Task: estimate the HSE06+BSE result for RbCdSbBr₆ (P312).
Answer: binding energy of the lowest direct exciton 0.794 eV, energy of the lowest bright exciton 3.000 eV and refractive index at 589 nm with excitons 2.316

Task: estimate the BLYP result for a (100) film of LaPdAuGe2 (about 9 Å thick (on the ordered crystal's own axes), with Ag for the outermost Au).
Answer: density of states within about 0.2 eV of the Fermi level 0.622 states/eV per atom

Q: What does DFT-PBEsol give for Sn3Ge5C2 (Imm2)?
A: The density of states within about 0.2 eV of the Fermi level is 0.175 states/eV per atom.

Task: estimate the DFT-PBEsol result for an Ir-for-Co substitution (next to 4 Al and 4 Hf) in HfCo$_{3}$Al$_{2}$ (P$\bar{3}$m1) (1/18 substitution).
Answer: density of states within about 0.4 eV of the Fermi level 0.535 states/eV per atom, spin polarisation near the Fermi level 24.43 %, net spin moment of the cell 5.832 μB and largest spin moment on one atom 0.480 μB